First-principles data

ZnLi2BrCl3 in Cm, No. 8 by GGA-PBEsol => static dielectric constant κ 5
SnTiZnMgO6 in R3, No. 146 by r2SCAN+D3(BJ) => static dielectric constant κ 16
scheelite yttrium orthoniobate, +2.4% biaxial strain parallel to (001), zero out-of-plane strain by r²SCAN => static dielectric constant κ 18
InAlAg2O4 in C2/m, No. 12 by GGA-PBEsol (remark: doubtful: it relaxed to a cell whose proportions differ from the given one's by over 8%) => static dielectric constant κ 10